DFT results

[ωB97M-V/SMD//B3LYP-D4 with no outer waters] [CeF₅]²⁻(aq), trigonal bipyramidal, doublet: intrinsic atomic orbital charge on Ce = 1.38 e, mean intrinsic atomic orbital charge per F ligand = -0.68 e, spin population on Ce = 1.01
[ωB97M-V/SMD//B3LYP-D4 with no outer waters] [Ce(C₂H₄O₂)(OH)(H₂O)₇]³⁺ in aqueous solution, capped square antiprismatic, singlet, ligand bound by 1 carboxyl O, protonated at carboxyl O; ligand, in any protonation state: acetate: intrinsic atomic orbital charge on Ce = 1.45 e, intrinsic atomic orbital charge on the acetate ligand = 0.19 e, mean intrinsic atomic orbital charge per water ligand = 0.21 e, intrinsic atomic orbital charge on the hydroxide ligand = -0.14 e, intrinsic atomic orbital charge on the most positive H = 0.443 e
[ωB97M-V/SMD//B3LYP-D4 with no outer waters] aqueous-phase [Ce(C₅H₇O₂)(OH)(H₂O)₅]+, dodecahedral, doublet, ligand bound by 2 carbonyl O; ligand, in any protonation state: acetylacetonate: intrinsic atomic orbital charge on Ce = 1.33 e, intrinsic atomic orbital charge on the acetylacetonate ligand = -0.52 e, mean intrinsic atomic orbital charge per water ligand = 0.14 e, intrinsic atomic orbital charge on the hydroxide ligand = -0.51 e, intrinsic atomic orbital charge on the most positive H = 0.425 e, spin population on Ce = 1.01
[ωB97M-V/SMD//B3LYP-D4 with no outer waters] Ce(SO₄)₂(OH)(H₂O)₃⁻ (aq), distorted dodecahedral, singlet, ligand bound by 4 sulfuryl O; ligand, in any protonation state: sulfate: intrinsic atomic orbital charge on Ce = 1.28 e, mean intrinsic atomic orbital charge per SO4 ligand = -1.31 e, mean intrinsic atomic orbital charge per water ligand = 0.19 e, intrinsic atomic orbital charge on the hydroxide ligand = -0.23 e, intrinsic atomic orbital charge on the most positive H = 0.434 e
[ωB97M-V/SMD//B3LYP-D4 with no outer waters] aqueous [Ce(HO₂)₂(OH)(H₂O)₄] complex, roughly square antiprismatic, doublet, ligand bound by 2 O and 1 OH, protonated at O and coordinated O; ligand, in any protonation state: peroxide: intrinsic atomic orbital charge on Ce = 1.30 e, mean intrinsic atomic orbital charge per HO2 ligand = -0.58 e, intrinsic atomic orbital charge on the hydroxide ligand = -0.57 e, mean intrinsic atomic orbital charge per water ligand = 0.11 e, intrinsic atomic orbital charge on the most positive H = 0.425 e, spin population on Ce = 1.01
[ωB97M-V/SMD//B3LYP-D4 with no outer waters] [CeF₆]3- in aqueous media, octahedral, doublet: intrinsic atomic orbital charge on Ce = 1.23 e, mean intrinsic atomic orbital charge per F ligand = -0.71 e, spin population on Ce = 1.02